DFT results

TiSiO₄ (Cmmm), (001) biaxial strain, ε = +2% / rigid-ion Morse (force field) / energy relative to the unstrained cell: 9.520 meV/atom / mean in-plane stress, positive in tension: 7.708 GPa
Pd₃Co₂Si₁₀ (I4/mmm), (001) biaxial strain, ε = +1.6% / DFT-PBEsol (remark: doubtful) / energy relative to the unstrained cell: 2.273 meV/atom
SiO₂ (Pna2₁), +1.6% [001] uniaxial strain / DFT-PBEsol / energy relative to the unstrained cell: 0.680 meV/atom / uniaxial stress, positive in tension: 0.949 GPa
Hf6CN5 (C2/m), -0.8% uniaxial strain along [100] / PET-OMAD-S (machine-learned potential) / energy relative to the unstrained cell: 1.163 meV/atom / uniaxial stress, positive in tension: -4.079 GPa
AlIn₆As₄Sb₃ (Imm2), (001) biaxial strain, ε = +1% / SevenNet-l3i5+D3(BJ) (machine-learned potential) / energy relative to the unstrained cell: 1.117 meV/atom / mean in-plane stress, positive in tension: 0.584 GPa
Na₃Cl₂Br (P6̄m2), under biaxial strain of +3% in the (0001) plane, other dimensions fixed / DFT-PBEsol / energy relative to the unstrained cell: 6.967 meV/atom / mean in-plane stress, positive in tension: 1.477 GPa
wurtzite AlP, +2% strain along the [11̄00] axis, no transverse cell relaxation / PET-OMAD-S (machine-learned potential) / energy relative to the unstrained cell: 3.683 meV/atom / uniaxial stress, positive in tension: 2.813 GPa
ZrHfTe₂Se₂, 2D form, in-plane εxx = εyy = +1.6% / PET-MAD-S 1.6 (machine-learned potential) / energy relative to the unstrained cell: 4.690 meV/atom / mean in-plane stress, positive in tension: 1.033 N/m